At the PBEsol ΔSCF on HSE06 geometries level, a Ge atom (bonded to 2 Si at 2.33 to 2.38 Å, 1 Al at 2.38 Å and 1 Ge at 2.42 Å; bonded to the added Al; 1.8 Å into the Si0.75Ge0.25 from the Si0.75Ge0.25/SiO2 interface at the channel's lower face) at a Si dangling bond (backed by two Ge and one O) with Al in place of the Si (charge 0; 0.7 Å into the Si0.75Ge0.25 from the Si0.75Ge0.25/SiO2 interface at the channel's lower face) in a stack of HfO2/SiO2/Si0.75Ge0.25(001) (channel strained to Si) (remark: atoms' shifts narrowly missed their lab check; one small model of the interface; the alloy is an ordered stand-in) shows a Ge 2p core-level shift relative to the mean binding energy inside defect-free Si0.75Ge0.25 of -0.23 eV, a Ge 2p ΔBE (initial-state part, ref. mean BE inside Si0.75Ge0.25 without the defect) of -0.25 eV and a final-state shift ΔE_fin(Ge 2p) relative to the defect-free Si0.75Ge0.25 interior mean of 0.02 eV. At the HSE06 ΔSCF on r²SCAN geometries level, Cu_Si in zinc blende Si0.5Ge0.5 (an ordered alloy, charge -3, atom: Ge with 1 Cu at 2.29 Å and 3 Si at 2.39 Å, 2.3 Å from the defect) (remark: such values missed their lab check; one k-point can split like atoms by about 0.3 eV) shows a ΔE_B(Ge 2p) relative to the perfect crystal of -1.60 eV.